DFT results

Ru self-diffusion along the Σ7 (0001) twist grain boundary in hcp Ru by PBEsol (remark: the same calculation in r2SCAN missed its lab check) -> energy required to form a Ru vacancy 2.08 eV, formation energy E_f of the Ru self-interstitial defect 5.04 eV